DFT results

clean, unfunctionalized surface of amorphous HfO2, reaction Hf(MeCp)2Me(OMe) → Hf(MeCp)2(OMe)* + Me* (Hf(MeCp)2Me(OMe) = methoxo(methyl)bis(methylcyclopentadienyl)hafnium), 1.19 nm² cell, gas at 10 Pa | transition-state theory on rev-vdW-DF2//r2SCAN+rVV10 (remark: this method missed its lab check on sticking probabilities; crowded by its periodic images; no saddle was found; one patch of a glass that a learned potential made; the adsorbed molecule has a nearly broken bond) | log10 of the forward rate per site in s⁻¹ at 250 °C, ignoring the reverse reaction: 4.1
bare TiN(100), reaction Mo(CO)6 → Mo(CO)5* + CO* at a full inhibitor layer of bis(dimethylamino)dimethylsilane (bound by SiMe2(NMe2)2 → SiC4H12N* + C2H6N*; 1.1 per nm²), 1.78 nm² cell, gas at 10 Pa | transition-state theory on rev-vdW-DF2//r2SCAN+rVV10 (remark: not checked against measurements; no saddle was found; the products lie above the transition state; with estimated vibrations) | log10 of the forward rate per site in s⁻¹ at 250 °C, ignoring the reverse reaction: -2.6
amorphous MoO3 with 4.1 OH/nm² (model of the native oxide on Mo), reaction [C2H5O]* + HfCl4 → Cl* + [C2H5O]HfCl3 at a full inhibitor layer of ethanol (bound by EtOH + OH* → C2H5O* + H2O; 3.4 per nm²), less one molecule per cell,, 1.46 nm² cell, gas at 10 Pa | transition-state theory on ωB97M-V//r2SCAN+rVV10 (remark: not checked against measurements; no saddle was found; one patch of a glass that a learned potential made; the products lie above the transition state; with estimated vibrations) | log10 of the forward rate per site in s⁻¹ at 250 °C, ignoring the reverse reaction: 4.1
bare cubic-phase TaN(100) with a distortion, reaction MoCl5 → MoCl4* + Cl* at a full inhibitor layer of pyridine (bound by pyridine → C5H4N* + ½ H2; 5.2 per nm²), less one molecule per cell,, 1.54 nm² cell, gas at 10 Pa | transition-state theory on rev-vdW-DF2//r2SCAN+rVV10 (remark: not checked against measurements; each molecule is taken to wait as the bound ion; from a constrained structure, not a true saddle; its electronic state is in doubt; the adsorbed precursor is ionized, so this holds only at about one per cell; the ideal slab's distortion is peculiar to this cell; the top may be a constrained point on the way into the layer; with estimated vibrations) | log10 of the forward rate per site in s⁻¹ at 400 °C, ignoring the reverse reaction: 4.1
bare Mo(110), reaction MoO2Cl2 → MoO2Cl* + Cl* at a full inhibitor layer of benzoic acid (bound by PhCOOH → C7H5O2* + ½ H2; 2.0 per nm²), less one molecule per cell,, 1.54 nm² cell, gas at 10 Pa | transition-state theory on rev-vdW-DF2//r2SCAN+rVV10 (remark: not checked against measurements; with estimated vibrations) | log10 of the forward rate per site in s⁻¹ at 400 °C, ignoring the reverse reaction: 4.2